Calculated properties

formula	symmetry	case	lab value	method	result
Zn₃Se₆O₁₃	C2/c	-	-	DFT-r2SCAN	V/N 14.8 Å³/atom
iron tetraphosphide (FeP₄)	P2₁/c	-	FeP4 (monoclinic, P21/c): band gap 0.32 eV (300 K, thermal gap, twice the resistivity activation energy, resistivity vs temperature)	DFT-PBE	computed direct gap Eg^dir 0.49 eV
zirconium tin carbide MAX phase	-	-	density 7.16 g/cm³	DFT-r2SCAN	D_calc 7.20 g/cc; density of states at the Fermi level 0.37 per eV per atom
BiTiSbO₆	P312	-	-	r²SCAN, for one domain at 0 K	absolute c-axis piezoelectric strain coefficient d33 0.0 pC/N
tantalum dihydride (TaH₂)	P6₃mc	-	-	DFT-r2SCAN	maximum phonon frequency ω_max at the Gamma point (no NAC) 1571 cm^-1; min. optical phonon freq. 106 cm^-1; frequency of H vibrating in phase with its periodic images 1262 cm^-1
CdSn₂Br₆	R3̄m	-	-	r²SCAN+rVV10	formation energy from the elements -0.86 eV per atom
lithium metasilicate (Li₂SiO₃)	Cmc2₁	-	-	r²SCAN+rVV10	hydrostatic piezoelectric coefficient dh 2.1 pC/N; minimum principal strain per unit electric field along the polar axis -4.7 pC/N; largest shear piezoelectric strain constant 12.1 pC/N; largest squared coupling factor of the thickness-shear mode 11.6 %
elpasolite Cs₂KLuF₆	-	-	-	DFT-r2SCAN	V/N 20.5 Å³/atom
aluminogermanate sodalite Na₄Al₃Ge₃O₁₂I	-	temperature: 300	-	DFT-r2SCAN	lattice contribution to the thermal conductivity at 300 K, maximized over direction (Boltzmann equation, r2SCAN functional) 2.55 W/(m K); mean κ_lat at 300 K with no phonon–isotope scattering (r2SCAN phonon BTE) 2.56 W/(m K); proportion of heat-carrying phonon scattering due to four-phonon interactions in an r2SCAN BTE calculation at 300 K 20 %; mean free path above which phonons carry half of the heat at 300 K (Boltzmann transport, r²SCAN) 66.4 nm
ordered PtIn₁.₅Ga₀.₅	P4₂/mcm	-	-	r²SCAN+rVV10	solar absorptance of a flat surface 24 %; mean absorption cross section per unit volume of a small sphere in water at wavelengths from 400 to 700 nm 27.5 μm² per μm³
Cs3AuI2	I4/mmm	-	-	r²SCAN+rVV10	magnetic moment 0.00 μB/atom
potassium aluminate (KAlO₂)	I4̄2d	-	-	DFT-r2SCAN	D_calc 2.84 g/cc; signed distance to the hull of all other phases (positive above) -146 meV/atom; cohesive energy of the solid 5.34 eV per atom
KH	Fm-3m	-	-	the Bethe-Salpeter equation (on r²SCAN's bands)	Bethe-Salpeter binding energy Eb of the first singlet exciton 1.083 eV; splitting between the lowest singlet and the lowest bright exciton 0.000 meV; first bright exciton's total oscillator strength 12.27 per nm³; singlet–triplet energy gap ΔEST 444.6 meV
zinc-blende AlP	F-43m	-	-	r²SCAN, static, by perturbation theory	powder average of the second-order non-linear coefficient d at zero frequency 13.44 pm/V; largest zero-frequency second-harmonic coefficient d for co-polarized fields 18.37 pm/V
Ba₄Ti₃O₁₀	Fmm2	-	-	DFT-r2SCAN	V/N 14.0 Å³/atom
Zn₂SeCl₂	I4̄m2	-	-	r²SCAN+D4	minimum splitting between the top two valence bands near the VBM 0.00 eV; mh* along the lightest direction 0.50 m0; energy separation between the highest and second-highest valence bands at the VBM k-point 0.00 eV; mean in-plane effective mass of electrons me* 0.23 m0
Mg₂PtAl	F4̄3m	-	-	DFT-PBEsol	V/N 16.0 Å³/atom
cesium hexafluoroaluminate (Cs₃AlF₆)	Fm3̄m	-	-	DFT-HSE06	magnetic moment 0.00 μB/atom
KAlSi₂O₆	P1	-	-	DFT-r2SCAN	magnetic moment 0.00 μB/atom
cadmium gallium telluride (CdGa₂Te₄)	I4̄2m	-	-	at 0 K, r²SCAN+rVV10	largest clamped electro-optic coefficient 5.86 pm/V; n³r^S in the optimum orientation 160.3 pm/V; max. n³r^S/ε (ε parallel to the field) 13.64 pm/V
Mo5Si6	I4/mmm	-	-	DFT-r2SCAN	formation energy from the elements -0.13 eV per atom
Ag₃SBr₃Cl	C2	-	-	r²SCAN+rVV10	computed VBM–CBM gap 0.43 eV
C₆H₄O₄N₄	P1̄	-	-	HSE06+D3	computed VBM–CBM gap 2.46 eV
potassium tetraiodozincate (K₂ZnI₄)	P2₁	-	-	DFT-r2SCAN	magnetic moment 0.00 μB/atom